DFT results

When ordered In0.75Al0.25As0.5Sb0.5 (#25) (under uniaxial strain of +3% in the [010] direction) is calculated with DFT (PBEsol), the E_strained − E_unstrained is 5.492 meV/atom and the uniaxial normal stress (compression negative) is 1.945 GPa.

When MgGa2SiN4 (I-42m) (-1.5% biaxial strain in the (001) plane) is calculated with PET-MAD-S 1.6 (machine-learned potential), the E_strained − E_unstrained is 3.832 meV/atom and the mean in-plane stress σ∥ (positive = tensile) is -3.807 GPa.

We ran PET-OMat-S (machine-learned potential) on InAl2NAs2 (#156) ((0001) in-plane biaxial strain of -1.5%, no out-of-plane cell relaxation) and found that its E_strained − E_unstrained is 5.594 meV/atom and its mean in-plane stress σ∥ (positive = tensile) is -2.957 GPa.

We ran DFT (PBEsol) on InGa5Sb6 (#146) (under biaxial strain of -2% in the (0001) plane) and found that its E_strained − E_unstrained is 8.837 meV/atom and its mean in-plane stress σ∥ (positive = tensile) is -2.479 GPa.

When Pb2MgSnTe4 (#160) (under biaxial strain of -1% in the (11-20) plane) is calculated with CHGNet 0.3.0 (machine-learned potential), the E_strained − E_unstrained is 0.185 meV/atom and the mean in-plane stress σ∥ (positive = tensile) is -0.211 GPa.

When Sr3PbSe4 (#123) ((001) in-plane biaxial strain of +1%, no out-of-plane cell relaxation) is calculated with DFT (PBEsol), the E_strained − E_unstrained is 2.266 meV/atom and the mean in-plane stress σ∥ (positive = tensile) is 1.198 GPa.

We ran PBEsol+D3(BJ) on AgSnGaF6 (#143) (under biaxial strain of -1.5% in the (0001) plane) (remark: doubtful: this method may have relaxed the cell to another structure than the given one) and found that its E_strained − E_unstrained is 1.809 meV/atom and its mean in-plane stress σ∥ (positive = tensile) is -1.609 GPa.

We ran DFT (r2SCAN) on rhombohedral perovskite LaAlO3 (shear strain of +2.25% between the [1-100] and [11-20] directions) and found that its E_strained − E_unstrained is 1.859 meV/atom and its shear stress component is 2.714 GPa.

We ran DFT (PBEsol) on Rb2TeO2F4 (#87) (under uniaxial strain of -1.6% in the [001] direction) and found that its E_strained − E_unstrained is 0.290 meV/atom and its uniaxial normal stress (compression negative) is -0.298 GPa.

When B4PAs2Sb (#25) (under biaxial strain of +1% in the (100) plane) is calculated with PBEsol+D3(BJ), the E_strained − E_unstrained is 2.920 meV/atom and the mean in-plane stress σ∥ (positive = tensile) is 3.515 GPa.

When ZnPbF6 (#148) (under uniaxial strain of +1% in the [1-100] direction) is calculated with MACE-MPA-0 (machine-learned potential), the E_strained − E_unstrained is 0.227 meV/atom and the uniaxial normal stress (compression negative) is 0.482 GPa.

When K2HgSiSe4 (I-42m) (+2.4% uniaxial strain along [001]) is calculated with vdW-DF2, the E_strained − E_unstrained is 2.977 meV/atom and the uniaxial normal stress (compression negative) is 1.326 GPa.

When CsBe4P3 (P4/mmm) (+2% uniaxial strain along [100], other dimensions held) is calculated with MACE-MPA-0 (machine-learned potential), the E_strained − E_unstrained is 2.953 meV/atom and the uniaxial normal stress (compression negative) is 2.678 GPa.

When TiSiC2 (#160) (under biaxial strain of -1% in the (0001) plane) is calculated with DFT (PBEsol), the E_strained − E_unstrained is 3.018 meV/atom and the mean in-plane stress σ∥ (positive = tensile) is -4.250 GPa.

We ran PET-OMat-S (machine-learned potential) on InGa3AlN5 (R3m) (-0.8% biaxial strain in the (0001) plane) and found that its E_strained − E_unstrained is 1.811 meV/atom and its mean in-plane stress σ∥ (positive = tensile) is -2.973 GPa.

We ran DFT (r2SCAN) on ilmenite-type ZnSnO3 (R-3) (+3.6% uniaxial strain along [0001]) and found that its E_strained − E_unstrained is 8.330 meV/atom and its uniaxial normal stress (compression negative) is 6.537 GPa.

We ran DFT (r2SCAN) on Li2PbGeS4 (I-42m) (+2.4% uniaxial strain along [001], other dimensions held) and found that its E_strained − E_unstrained is 1.799 meV/atom and its uniaxial normal stress (compression negative) is 1.104 GPa.

We ran rVV10 on ordered Mg0.5Cd0.5O (#160) (under biaxial strain of +2.4% in the (0001) plane) and found that its E_strained − E_unstrained is 7.956 meV/atom and its mean in-plane stress σ∥ (positive = tensile) is 3.671 GPa.

When VPd3 (#221) (under biaxial strain of +2.4% in the (111) plane) is calculated with SevenNet-0 (machine-learned potential) (remark: not the ground state), the E_strained − E_unstrained is 13.94 meV/atom and the mean in-plane stress σ∥ (positive = tensile) is 5.877 GPa.

When HgCN2 (#14) ((010) in-plane biaxial strain of +3%, no out-of-plane cell relaxation) is calculated with rVV10, the E_strained − E_unstrained is 7.197 meV/atom and the mean in-plane stress σ∥ (positive = tensile) is 2.209 GPa.

When ordered Cd0.5Zn0.5Se (#115) (under biaxial strain of +1% in the (001) plane) is calculated with DFT (r2SCAN), the E_strained − E_unstrained is 0.589 meV/atom and the mean in-plane stress σ∥ (positive = tensile) is 0.545 GPa.

We ran MACE-MPA-0 (machine-learned potential) on Pd4Ni (#139) (under uniaxial strain of +2% in the [110] direction, other dimensions fixed) and found that its E_strained − E_unstrained is 3.426 meV/atom and its uniaxial normal stress (compression negative) is 3.682 GPa.

When InSbS3 (#12) (under biaxial strain of -0.5% in the (100) plane) is calculated with rVV10, the E_strained − E_unstrained is 0.375 meV/atom and the mean in-plane stress σ∥ (positive = tensile) is -0.478 GPa.

We ran PET-OMAD-S (machine-learned potential) on 2H-SiC (#186) ((11-20) in-plane biaxial strain of +1.5%, no out-of-plane cell relaxation) and found that its E_strained − E_unstrained is 7.852 meV/atom and its mean in-plane stress σ∥ (positive = tensile) is 7.882 GPa.